DFT results

According to hybrid DFT (HSE06), trigonal silicon carbide (P3m1) has a mean electron mass of 0.34 m_e. As measured, SiC (phase not stated) has an electron mass of 0.6 m_e.

At the DFT (r2SCAN) level, tetragonal Pb4CdTe5 (I4/mmm) shows a mean electron mass of 0.17 m_e.